Formula; Space group; Theory; Result
lithium gallium aluminum selenide Li₂GaAlSe₄; #82; HSE06; magnetic moment per atom 0.00 μ_B/atom
CsLiMg2Bi2; P-3m1; HSE06; calculated lowest direct bandgap 1.16 eV
lanthanum palladium oxide LaPd₃O₄; #223; r2SCAN; average volume per atom 12.9 A^3/atom
cadmium indium aluminum telluride CdInAlTe₄; #82; HSE06; average volume per atom 35.0 A^3/atom
wurtzite ZnO; -; a fit to the RPA's screening (on r²SCAN's bands); range-separation parameter 1.39 Å⁻¹
titanium platinum arsenide TiPtAs; #62; r2SCAN; "density 11.10 g/cm³; formation energy with respect to competing phases 181 meV/atom; energy of cohesion 5.17 eV/atom; DOS at the Fermi level 0.29 per eV per atom"
natroxalate (Na₂C₂O₄); -; HSE06; "calculated lowest direct bandgap 5.29 eV; density 2.31 g/cm³; formation energy with respect to competing phases 22 meV/atom"
cesium copper oxide Cs₂Cu₃O₄; #166; r2SCAN; average volume per atom 18.3 A^3/atom